TASK run on V_Si near the interface of SiO2 on a strain-relaxed Si0.25Ge0.75(001) substrate, Si0.25Ge0.75 side of interface 1, d = 8.0 Å, NN = 3 Ge + 1 Si (remark: one site in one model; includes a wider rearrangement of the stack; the carrier is trapped on other atoms nearby; not converged with the cell's size; the same calculation in HSE06 missed its lab check) finished: U_eff (q = 0) = 0.26 eV
PBEsol on rescaled r2SCAN geometries run on elemental ruthenium (P6_3/mmc), F-H pair (F off-centre on a vacant Ru site and interstitial H), supercell with 96 lattice sites (remark: not checked against measurements; may include binding to the vacancy beside F; the interaction reaches far, so further shells and periodic images may matter; only an order of magnitude, with no vibrational entropy) finished: common logarithm of the equilibrium pair formation constant at 100 °C (pairs over the product of unbound solutes, each normalised per host atom, at infinite dilution) = 6.8, common logarithm of the equilibrium pair formation constant at 400 °C (pairs over the product of unbound solutes, each normalised per host atom, at infinite dilution) = 4.1